First-principles data

chalcostibite copper antimony disulfide was studied in r2SCAN, where its G-modulus equals 29 GPa and its elastic modulus equals 72 GPa.
Cd2HgSeTe2 (Cmc21) was studied in r2SCAN+rVV10, where its G-modulus equals 13 GPa and its elastic modulus equals 36 GPa.
Within r2SCAN+rVV10, Eu11Sb12Zn6 (C2/m) is found to have a G-modulus of 31 GPa and an elastic modulus of 74 GPa.
Within r2SCAN+U, barium orthovanadate (Ba3V2O8) (R-3m) is found to have a G-modulus of 35 GPa and an elastic modulus of 92 GPa.
Within r2SCAN+rVV10, Ba11In6O3 (I4/mcm) is found to have a G-modulus of 21 GPa and an elastic modulus of 52 GPa.
Within r2SCAN, GaGeNb (Cmcm) is found to have a G-modulus of 96 GPa and an elastic modulus of 236 GPa.
Within r2SCAN+rVV10, F13OPSb2 (P21/c) is found to have a G-modulus of 6 GPa and an elastic modulus of 16 GPa.
Within r2SCAN, AgSi23O48 (P1) is found to have a G-modulus of 37 GPa and an elastic modulus of 83 GPa.
Within r2SCAN+U, PX-phase lead titanate is found to have a G-modulus of 42 GPa and an elastic modulus of 103 GPa. When PbTiO3 (P4mm) is measured, the Young's modulus is 81 GPa (298 K).
Within r2SCAN+rVV10, CuSn2 (Fm-3m) is found to have a G-modulus of 13 GPa and an elastic modulus of 37 GPa.
Within r2SCAN, CaCd3O4 (Cmmm) is found to have a G-modulus of 57 GPa and an elastic modulus of 151 GPa.
Li5GeAs3 (C2/c) was studied in r2SCAN+rVV10, where its G-modulus equals 27 GPa and its elastic modulus equals 64 GPa.
Ge24PdSc4V23 (C2) was studied in r2SCAN, where its G-modulus equals 100 GPa and its elastic modulus equals 242 GPa.
Within r2SCAN+rVV10, Ti3PdZn2 (P4mm) is found to have a G-modulus of 63 GPa and an elastic modulus of 165 GPa.
Within r2SCAN, Hf2Nb3Si4 (P41212) is found to have a G-modulus of 116 GPa and an elastic modulus of 287 GPa.
Within r2SCAN, Bi12NiTa3O28 (P1) is found to have a G-modulus of 53 GPa and an elastic modulus of 136 GPa.
Within r2SCAN, Ir4Mn (I4/m) is found to have a G-modulus of 181 GPa and an elastic modulus of 451 GPa.
NNb3Zn3 (Fd-3m) was studied in r2SCAN+rVV10, where its G-modulus equals 114 GPa and its elastic modulus equals 285 GPa.
Within r2SCAN, Co2NiGe2 (Pmma) is found to have a G-modulus of 98 GPa and an elastic modulus of 251 GPa.
yttrium disilicide (YSi2) (Cmcm) was studied in r2SCAN, where its G-modulus equals 57 GPa and its elastic modulus equals 140 GPa.
Mn5Si2 (P41212) was studied in r2SCAN, where its G-modulus equals 77 GPa and its elastic modulus equals 181 GPa.
Within r2SCAN, Pd40Sn8TaY7 (I4/mmm) is found to have a G-modulus of 52 GPa and an elastic modulus of 138 GPa.
Bi8Ga15P8Ru (C2) was studied in r2SCAN+rVV10, where its G-modulus equals 32 GPa and its elastic modulus equals 83 GPa.
AuI4Li (P21/c) was studied in r2SCAN+D4, where its G-modulus equals 8 GPa and its elastic modulus equals 19 GPa.